DFT results

1. freestanding HfO2 membrane with (100) faces and 6 cation layers, derived from the antipolar orthorhombic Pbca polymorph, indices based on a 10.0 × 5.2 × 5.0 Å unit cell, -3% in-plane biaxial strain, no adsorbates: r²SCAN+rVV10 (remark: not checked against measurements; it may have no barrier to the lower form; only metastable) in-plane surface stress normal to the 4.89 Å lattice vector (positive = tensile) 6.51 N/m, surface shear stress magnitude along the 4.89 Å cell vector 0.77 N/m
2. Si4O5N2 on Si(001), Si dangling bond (backed by three Si, a model of the Pb1 centre) with added CH3 near the interface, 1.1 Å from interface 2 on the Si side: HSE06 (remark: one site in one model; its depth differs with its charge) total spin moment in charge state 0 0.00 Bohr magnetons